DFT results

When oxygen vacancy with incorporated nitrogen near the interface between amorphous HfO<sub>2</sub> and the amorphous In<sub>2</sub>O<sub>3</sub> beneath it (2.4 Å from interface 1 on the amorphous In<sub>2</sub>O<sub>3</sub> side) is calculated with HISS (remark: one site in one model; shallow levels aren't counted; includes a wider rearrangement of the stack; a more oxidized form may be more stable), the stable charge state at the VBM of amorphous In<sub>2</sub>O<sub>3</sub> is 5 e.